Simulation summary

formula  space group  system  theory  remark  isotropic ⁹¹Zr hyperfine coupling a [MHz]
monoclinic ZrO2  P21/c  F on O's site next to Sc on Zr's site, charge +1, spin 1/2, on the O site with 3 Zr at a mean 2.09 Å, about C1 symmetry, nucleus: Zr with 7 O at 2.05 to 2.24 Å, 2.19 Å from the atom with the most spin  DFT-HSE06  the isotropic part is numerically unsure by about 3 MHz; the isotropic part lacks core polarization  10.5
ordered Hf₀.₅Zr₀.₅O₂  Pc  aluminum at the hafnium position adjacent to lanthanum at the hafnium position (AlHf–LaHf), polar orthorhombic phase, Hf and Zr in alternate (001) planes, charge -1, spin 1/2, about C1 symmetry, nucleus: Zr with 7 O at 2.06 to 2.29 Å, 3.55 Å from the atom with the most spin  PBEsol on HSE06 geometries  this charge is never the stable one; the isotropic part is numerically unsure by about 3 MHz; the isotropic part lacks core polarization  4.03